DFT results

Crystal; Space group; Case; Functional; Remark; Density of states N(E) averaged over approximately E_F ± 0.2 eV [states/eV per atom]
Co2Si-type Ni2Ge; -; (010) surface plane, t_film = 3.8 Å; LDA; -; 1.100
SnCuO2; P4mm; sheet, 2 layers; LDA; doubtful; 0.332
rock-salt HfN; Fm-3m; (001) surface plane, t_film = 4.5 Å; PBE; -; 0.479
ordered NiGe0.5Si0.5; P21/m; (010) surface plane, t_film = 3.4 Å; PBE; doubtful; 0.318
Ce2Al2GeSi; Imm2; -; PBE; doubtful; 2.066
BaCuRuAs2; I-4m2; -; r2SCAN+rVV10; -; 0.689
PtNiGeSi; P4mm; -; PBEsol; doubtful; 0.228
MoReS4; Cm; -; vdW-DF-cx; -; 0.442